First-principles data

Within ωB97M-V/SMD//B3LYP-D4 with no outer waters, [Ba(C6H4O2)(OH)(H2O)6]− in water (distorted capped square antiprismatic, singlet, ligand bound by 2 phenolic O; ligand, in any protonation state: catecholate) is found to have a highest Wiberg bond order from Ba to the ligand's phenolic O of 0.05, a WBI(Ba–OH) of 0.05 and a max. WBI(Ba–OH2) of 0.04.